Calculated properties

Compound	Symmetry	System	Theory	Share of the lattice thermal conductivity in r2SCAN at 300 K that is left in grains of 50 nm [%]
lithium zinc antimonide (LiZnSb)	F-43m, No. 216	temperature: 300, grain: 50	r2SCAN meta-GGA	62